Computed values

Compound  Symmetry  System  Functional  Remark  net magnetic moment μ [μ_B/atom]  observed
CaMn₂Sn₂  #139  -  PBEsol  not the ground state  0.97  -
W2VSnS8  Imm2  -  rev-vdW-DF2  -  0.09  -
Sr3Fe2SnO9  P-3m1  -  PBEsol  -  0.49  -
MnFe₇B₈  #8  -  SCAN+rVV10  -  0.88  -
HgFeRh₄Al₂  #123  -  LDA  -  0.55  -
OsS₂Br₁₂  #12  keeping the OsSe₂Br₁₂ lattice  rVV10  -  0.13  -
β2-Na₂UF₆  -  -  HSE06  -  0.22  -
MnBeSe₂  #115  parallel spins  PBEsol+SOC  -  1.25  -
Zn₃InFeO₆  #160  -  PBEsol  -  0.25  -
BaYMn₄P₄  #123  external pressure of 6 GPa  HSE06  -  1.58  -
fcc nickel  -  -  WC  -  0.61  saturation moment per atom 0.606 μB (extrapolated to 0 K)
MnFePtNi  Imm2  -  PBEsol  -  0.00  -
Pd4Ni4Pt  I4/mmm  -  HSE12s  doubtful: the cells may be in different spin or electronic states, so their differences needn't come from the stated change  0.72  -
NpRh₂Ge₂  #139  (110) plane strained biaxially by +1.5%, remaining dimensions unchanged  PBEsol  -  0.85  -
MoGaOF₂  #123  -  PBEsol  doubtful  0.08  -
Fe₅Co₃PtNi  #99  -  MS2  -  2.11  -